Calculations on a RuAl(110)/Pca2_1-Hf0.5Zr0.5O2(001)/RuAl(110) heterostructure under short-circuit boundary conditions (8 cation planes thick, ordered alloy, CsCl-type RuAl strained to fit the film, abrupt single-domain model, polarization counted from cubic fluorite, with 1/2 O added and 1/2 H added for each outermost cation at its top interface, polarized away from the top interface, at the interface that the polarization points away from) with r²SCAN+rVV10 (remark: not checked against measurements) yield a N_contacts/A for H(film)–Ru(electrode) of 5.0 per nm², a minimum distance between H in the film and Ru in the electrode of 1.66 Å, a mean contact distance between the film's hydrogen and the electrode's ruthenium atoms of 1.73 Å, a N_contacts/A for O(film)–Al(electrode) of 12.6 per nm², a minimum distance between O in the film and Al in the electrode of 1.83 Å and a mean contact distance between the film's oxygen and the electrode's aluminum atoms of 1.88 Å.